At the r²SCAN level, YRh2B2C(101) surface in I4/mmm (terminated by Y over Rh) shows a work function of 3.21 eV.

At the r²SCAN level, Sc2AsSe(0001) surface in P63/mmc (terminated by a half layer of Se over Sc) shows a work function of 4.48 eV.

According to r²SCAN, the (110) surface plane of Mg-Cr-Al compound Mg3Cr2Al18 in Fd-3m (terminated by a half layer of MgCr over 2 Al) has a work function of 4.09 eV.

At the r²SCAN level, the (001) surface plane of Ti-Zn-Ga compound Ti4ZnGa3 in Fmmm (terminated by ZnGa over 2 Ti) shows a work function of 4.44 eV.

At the r²SCAN level, the (1-11) surface plane of vanadium oxide V9O17 in P-1 (terminated by O over 2 O and V) shows a work function of 5.08 eV.

At the r²SCAN level, the (01-12) surface plane of Ca-Sc-Rh compound CaSc3Rh4 in R-3m (terminated by CaSc over 2 Rh) shows a work function of 2.62 eV.

At the r²SCAN level, the (010) surface plane of Mg-Ti-Zn compound MgTi3Zn4 in Pmmm (terminated by MgTiZn2 over Ti2Zn2) shows a work function of 4.07 eV.

According to r²SCAN, the (110) surface of Zr2Rh in I4/mcm (ending in 2 Zr over Zr) has a work function of 3.45 eV.

According to r²SCAN, the (110) surface plane of La-Au-Zn compound LaAuZn3 in Cmcm (terminated by Au over La) has a work function of 3.57 eV.

According to r²SCAN, the (110) surface plane of Sc-Ag-Al compound ScAg2Al in Fm-3m (terminated by ScAg2Al over ScAg2Al) has a work function of 3.97 eV.

According to r²SCAN, Ag2Ni2AsO6(010) surface in C2/m (terminated by AgNiO2 over AsO2) has a work function of 4.87 eV.

At the r²SCAN level, CsCl-type MgRh(100) surface (terminated by Rh over Mg) shows a work function of 4.37 eV.

According to r²SCAN, the (0001) surface of wurtzite InN in P63mc (ending in N over In) has a work function of 6.06 eV.

According to r²SCAN, ordered Hf0.25Ti0.75C(100) surface in Pm-3m (terminated by Ti2C2 over HfTiC2) has a work function of 4.65 eV.

According to r²SCAN, the (10-10) surface plane of Sr-La-Pd-In compound SrLaPd4In2 in P-6m2 (terminated by a half layer of In over SrPd2) has a work function of 3.50 eV.

According to r²SCAN, the (100) surface plane of Y-Sc-Pd compound YScPd in Pnma (terminated by Pd over Sc) has a work function of 3.43 eV.

At the r²SCAN+rVV10 level, the (110) surface of rock-salt HgTe in Fm-3m (ending in half a plane of HgTe over HgTe) shows a work function of 4.98 eV. Experimentally, HgTe (F-43m) has a work function of 5.9 eV.

At the r²SCAN level, the (001) surface of BaN2 in C2/c (ending in Ba over N) shows a work function of 3.12 eV.

At the r²SCAN level, the (101) surface of HoOs2Si2 in I4/mmm (ending in Ho over Os) shows a work function of 3.22 eV.

According to r²SCAN, the (111) surface plane of manganese aluminum carbide Mn3AlC in Pm-3m (terminated by C over Mn3Al) has a work function of 5.06 eV.

According to r²SCAN+rVV10, the (101) surface plane of indium bismuth antimonide In2BiSb in I-42d (terminated by Bi over In) has a work function of 4.41 eV.

At the r²SCAN level, the (101) surface plane of scandium copper silicide ScCu2Si2 in I4/mmm (terminated by Sc over Cu) shows a work function of 2.80 eV.

At the r²SCAN level, the (130) surface plane of strontium scandium oxide SrSc4O6 in Cmcm (terminated by Sr over a half layer of O and 2 O) shows a work function of 2.57 eV.

At the r²SCAN level, the (001) surface plane of yttrium scandium copper arsenide YScCu2As4 in P4mm (terminated by a half layer of As over Y) shows a work function of 5.11 eV.

At the r²SCAN level, double perovskite Sr2NiReO6(101) surface (terminated by a half layer of Ni over O) shows a work function of 3.06 eV.

According to r²SCAN, the (100) surface plane of platinum hafnium silicide Pt2HfSi in Cmcm (terminated by Pt2HfSi over Pt2HfSi) has a work function of 4.43 eV.

At the r²SCAN+rVV10 level, half-Heusler YbPdBi(111) surface (terminated by Yb over Pd) shows a work function of 2.65 eV.

According to r²SCAN, the (10-11) surface plane of Pd-Cu-Al compound Pd3CuAl4 in R3 (terminated by PdAl over PdAl and CuAl) has a work function of 4.29 eV.

At the r²SCAN level, Heusler Ni2NbGa(111) surface in Fm-3m (terminated by Ga over Ni) shows a work function of 4.58 eV.

According to r²SCAN, the (001) surface plane of La-Ni-In compound La3Ni2In3 in C2/m (terminated by In over La) has a work function of 3.32 eV.

According to r²SCAN, A15 V3Al(100) surface (terminated by V over V2Al) has a work function of 3.71 eV.

According to r²SCAN, the (111) surface of TiFe in Pm-3m (ending in Fe over Ti) has a work function of 4.11 eV.